Simulation summary

crystal  symmetry  case  method  remark  result
SiCl₂F₂ on the silicon-terminated (021) surface of C49-phase TiSi₂ (lattice parameters a < c < b)  -  -  RPBE//rev-vdW-DF2  the same calculation in rev-vdW-DF2 missed its lab check  adsorption energy ΔE_ads (exothermic negative) 0.14 eV; ΔE_form (ref. HF(g), SiH₄(g), HCl(g), H₂(g)) -3.55 eV
Ta adatom on free-standing single-layer hexagonal BN with a four-atom vacancy (one N plus its three nearest neighbours) and 6 O-substituted rim atoms  -  -  rev-vdW-DF2 on r2SCAN+rVV10 geometries  the same calculation in r2SCAN+rVV10 missed its lab check  E_sheet + E_free atom − E_sheet+atom at the most stable site 1.01 eV; ETS − E_free atom for penetration through the sheet -0.40 eV; energy at the global minimum site vs. adatom on the pristine sheet -0.35 eV; energy relative to an adatom on the pristine sheet at the transition state for passing through 0.26 eV
the gas-phase dissociation B(SH)2 → B(SH) + SH  -  -  ωB97M-V//ωB97X-D3(BJ)  not checked against measurements  0 K bond dissociation energy 3.35 eV
hydrogen substituting for oxygen (H_O) in amorphous InGaZnO₄ generated with a cooling rate of 270 K/ps  -  mean over 3 sites with 2 In + 1 Ga around the site, Fermi level at the conduction band minimum, against ½O2 and ½H2  HSE  a learned potential made the glass; not checked against measurements  formation energy in charge state +1 3.22 eV
isolated neutral Sr–Sr diatomic system  -  lowest electronic state found, spin-unrestricted  scalar-relativistic CCSD(T)  unlike r2SCAN's  net number of unpaired electrons at 3 Å 2
bare W(110) slab  -  reaction Si2Cl6 → Si(SiCl3)Cl2* + Cl* at a full inhibitor layer of aniline (bound by aniline → C6H6N* + ½ H2; 2.0 per nm²), less one molecule per cell,, 1.48 nm² cell, gas at 10 Pa  transition-state theory on r2SCAN+rVV10  not checked against measurements; an upper limit; other bonds change too; with estimated vibrations  common logarithm of the net per-site reaction rate in s⁻¹ at 250 °C, competition from other reactions ignored 4.1; common logarithm of the net per-site reaction rate in s⁻¹ at 400 °C, competition from other reactions ignored 4.1; common logarithm of the net per-site reaction rate in s⁻¹ at 550 °C, competition from other reactions ignored 4.0
bare Mo(110) slab  -  MoCl5 adsorbed on a full inhibitor layer of pyridine (bound by pyridine → C5H4N* + ½ H2; 4.6 per nm²), less one molecule per cell,, 1.54 nm² cell  optB88-vdW//r2SCAN+rVV10  not checked against measurements; the adsorbed precursor is ionized, so this holds only at about one per cell  E_ads of the molecule (negative = bound) -2.30 eV
a-HfO₂ surface, F surface density 6.7 nm⁻²  -  ligand transfer F* + Ga(NMe2)3 → NMe2* + GaF(NMe2)2, which hands NMe2 to a top Hf atom (originally bonded to 5 F and 1 O), 1.19 nm² cell  ωB97M-V//r2SCAN+rVV10  r2SCAN+rVV10 missed its lab check on barriers; a higher saddle may lie on the way; a lower path may exist; one patch of a glass that a learned potential made; the product has a lower form; the surface is metastable, as it has a lower form  Ea,overall (largest rise from any state to a later one, incl. desorption) 2.92 eV
the gas-phase reaction Co2Cl4 → 2 CoCl2  -  -  r2SCAN+rVV10//PBE0-D3(BJ)  not checked against measurements; a ground state's spin is unsure  ΔH_diss(298 K) 130.1 kJ mol⁻¹
otherwise H-covered GaN(0001), with one Al atom in the nearest like top site that isn't bonded to the site  -  reaction CH3* + H* → CH4(g) (recombinative desorption) at two neighbouring top atoms (Ga-CH3 and Ga-H), H on three top atoms in four, 1.05 nm² cell  RPBE//r2SCAN+rVV10  r2SCAN+rVV10 missed its lab check on barriers  activation energy 2.35 eV; reverse barrier from the adsorbed products 0.69 eV
gas-phase reaction LaEt3 → LaEt2 + Et  -  -  ωB97M-V//PBE0-D3(BJ)  not checked against measurements  bond dissociation enthalpy, ΔH_298 270.9 kJ mol⁻¹; G(products) − G(reactants) at 298 K and 1 bar 215 kJ mol⁻¹; G(products) − G(reactants) at 500 K and 1 bar 174 kJ mol⁻¹; G(products) − G(reactants) at 700 K and 1 bar 134 kJ mol⁻¹
unmodified gold (111)  -  ordered monolayer of the thiol C6HF5S (R-SH → RS* + ½ H2, R = pentafluorophenyl)  optB88-vdW on rev-vdW-DF2 geometries  not checked against measurements; without the metal adatoms that real thiolates bind; without the herringbone reconstruction; a small difference, which magnifies errors  reaction energy per additional molecule as coverage goes from 2.75 to 3.43 nm⁻² (negative if favourable) -1.3 eV; reaction energy per additional molecule as coverage goes from 3.43 to 3.92 nm⁻² (negative if favourable) 0.5 eV
one Sn atom on free-standing monolayer 1H-WS2 with two S vacancies, one in each face and as close as they can be  -  where it lands, in a periodic sheet of 79 atoms  HSE06+rVV10 on r2SCAN+rVV10 geometries  -  energy of the highest occupied state referenced to the atom-side vacuum level -5.48 eV; LUMO energy referenced to vacuum at the atom-bearing face -4.53 eV
the aqueous cleavage of the B-O bond of B(OH)F-OSi(OH)3 (a cluster model of borosilicate glass) by acid hydrolysis with H3O⁺  -  3 further explicit waters, etchant at 1 mol/L, associative path  PBE0-D3(BJ)/SMD//B3LYP-D4  this method missed its lab check; probably too high, as the hydronium must stay beside the bond  Δ‡G at 25 °C (greatest increase from the reactants or any preceding local minimum) 56.2 kJ mol⁻¹; log10(k_Eyring/s⁻¹) per bond at 25 °C with 1 mol/L etchant 3.0
amorphous In-Ga-Zn oxide (In:Ga:Zn = 2:2:1)  -  In atom (bonded to 5 O; 2.99 Å from the defect) at interstitial H (charge +1; as a hydroxyl; nearest metals In at 2.6 Å, In at 2.8 Å, In at 2.9 Å, In at 3.0 Å and Ga at 3.1 Å)  HSE06 on r2SCAN geometries  such values missed their lab check, which had only other elements; a learned potential made the glass  C_Q(¹¹⁵In) -353 MHz
4H-silicon carbide  -  silicon divacancy, on the hexagonal site of Si and the hexagonal site of Si, net spin 6 μB at charge -2 and 5 μB at charge -3, in a metastable form at charge -2  r²SCAN  the same atoms are lower as another defect; the spin is unsure; the pair isn't bound at some charges; such barriers missed their lab check, and real ones can be far lower  ΔEb for electron capture, q = -2 (classical, from potential energy curves along the configuration coordinate) 0.65 eV; non-radiative electron-capture barrier by Marcus theory, starting from charge state -2 0.60 eV; Eb (Marcus), hole capture, q = -3 2.46 eV
α-gallium oxide  R3̄c, No. 167  Ga-site Si, charge +1, no free-carrier scattering, 1e20 defects/cm³, averaged over directions  PBEsol (partly with r2SCAN force constants) + T-matrix and Boltzmann transport  the same calculation in r2SCAN missed its lab check on dopants that give free carriers; the defect's scattering is probably a little low  lattice thermal conductivity reduction at 300 K 5.2 %; 300 K thermal resistivity rise due to defects 3.6 m K/kW
ruthenium monosilicide (RuSi)  Pm3̄m, No. 221  unsupported 0.21-nm-thick nanosheet with (110) faces, made, 1 atomic layer  PBEsol on rescaled r2SCAN geometries  this method missed its lab check on elements' work functions  work function 5.19 eV
gas-phase reaction GeMe3(NEt2) → GeMe3 + NEt2  -  -  a collision-limit estimate on ωB97M-V//PBE0-D3(BJ)  not checked against measurements  log10 of an upper bound on the high-pressure rate constant in s⁻¹ at 200 °C -14.4; log10 of an upper bound on the high-pressure rate constant in s⁻¹ at 300 °C -8.5; log10 of an upper bound on the high-pressure rate constant in s⁻¹ at 400 °C -4.3
SiO₂/Si(001) interface with a nearby oxygen vacancy  -  0.2 Å into the Si from interface 2, at a site bonded to 2 Si  TASK  one site in one model; the same calculation in HSE06 missed its lab check  disproportionation energy U_eff for 2 D^q → D^(q+1) + D^(q−1), q = +1 -1.09 eV
wurtzite-phase GaN(0001) film with top and bottom RuAl(110) electrodes shorted together  -  8 cation planes thick, CsCl-type RuAl strained to fit the film, abrupt single-domain model, planes counted from the interface that the polarization points away from  r2SCAN+rVV10  not checked against measurements; the electrode is strained by up to 7.6%  DOS(EF) of cation plane 7 0.016 per eV per cation; DOS(EF) of cation plane 8 0.040 per eV per cation
atomic O adlayer on Mo/N-terminated β-Mo₂N(001)  -  1.08 nm² cell  rev-vdW-DF2  not checked against measurements; the surface itself rearranges; at best metastable in rev-vdW-DF2; the program warned about an electronic state; may be far too high, as forms that rebuild the surface were set aside  adlayer formation energy per adsorbate at 17.6/nm², with gas-phase O₂ as the reference state -2.63 eV
bixbyite indium oxide  Ia3̄, No. 206  O-site Te, charge 0, atom: O with 4 In at 2.10 to 2.57 Å and 1 Te at 2.68 Å, 2.7 Å from the defect  r²SCAN  -  QTAIM atomic charge of O in the ground state -1.28 e; O Bader charge variation ΔQ with respect to the perfect lattice 0.01 e
gas-phase dissociative electron attachment e⁻ + PhNHMe → C7H8N (SMILES C[N]c1ccccc1) + H⁻  -  parent molecule: N-methylaniline  ωB97M-V//ωB97X-D3(BJ)  not checked against measurements  thermodynamic threshold energy at 0 K 3.01 eV